[r2SCAN] CaAg2GaS4 (space group #121): nearest neighbours (Ga–S) = 2.29 Å, nearest neighbours (Ag–S) = 2.53 Å, nearest neighbours (Ca–S) = 2.87 Å
[r²SCAN+rVV10] C6H8CuIN2 (space group #14): energy above hull = 173 meV/atom, cohesive energy = 4.54 eV/atom, density = 2.54 g/cm³, formation energy with spin-orbit coupling = -0.091 eV/atom